Simulation summary

| crystal | space group | case | method | remark | result |
|---|---|---|---|---|---|
| CdHg2SeTe2 | I-4m2 | vanadium-on-Cd substitution, 1 in every 5 substituted | DFT (r2SCAN) | doubtful: the moment doesn't fit the electron count, so bands are partly filled on this k-mesh | net spin moment of the cell 2.75 μB; largest spin moment on one atom 2.469 μB |
| Ga2S2Te | I41md | As-on-S substitution (AsS), 1 in every 12 substituted | optB88-vdW | doubtful | net spin moment of the cell 0.333 μB; largest spin moment on one atom 0.060 μB |
| CsTe | Pbam | Ba substituting for Cs, 25% Ba | r2SCAN+SOC | - | net spin moment of the cell 0.983 μB; largest spin moment on one atom 0.250 μB; largest orbital moment on one atom, in size 0.029 μB |
| InNa3O8P2 | C2/m | neutral Na vacancy defect (VNa) (6-fold site), 42-site supercell | DFT-PBEsol | doubtful | net spin moment of the cell 0.396 μB; largest spin moment on one atom 0.034 μB |
| LiCa2AgCl6 | R3 | neutral Ca vacancy (site 2 of 2), 30-atom cell | hybrid DFT (HSE06) | doubtful | net spin moment of the cell 2 μB |
| ordered Ga0.625Al0.375P | Pm | Si-on-P substitution (SiP) (site 1 of 8), 1 in every 16 substituted | DFT (LDA) | doubtful | net spin moment of the cell 0.457 μB; largest spin moment on one atom 0.062 μB |
| Mg3Zn4S5Se2 | R3m | Sb substituting for Se (next to 4 Mg), 1 in 6 | SOGGA | doubtful: the moment doesn't fit the electron count, so bands are partly filled on this k-mesh | net spin moment of the cell 0.752 μB; largest spin moment on one atom 0.198 μB |
| reidite (O4SiZr) | - | As-on-O substitution (AsO), 1 in every 16 substituted | AM05 | - | net spin moment of the cell 1 μB; largest spin moment on one atom 0.305 μB |
| Na2LaBiTe4 | P2/m | Zr substituting for La, 1 in 4 | DFT (r2SCAN) | - | net spin moment of the cell 1 μB; largest spin moment on one atom 0.658 μB |
| F6MgPb | R-3 | In-on-Pb substitution (InPb), 1 in every 4 substituted | DFT (LDA) | - | net spin moment of the cell 1 μB; largest spin moment on one atom 0.132 μB |
| MgCd3Te4 | Pm | neutral Cd vacancy (site 3 of 3), 32-atom cell | WC | doubtful: the moment doesn't fit the electron count, so bands are partly filled on this k-mesh | net spin moment of the cell 1.176 μB; largest spin moment on one atom 0.216 μB |
| LuO6ScY2 | P-6m2 | N-on-O substitution (NO) (next to 3 Lu), 1 in every 18 substituted | r2SCAN+rVV10 | - | net spin moment of the cell 1 μB; largest spin moment on one atom 0.585 μB |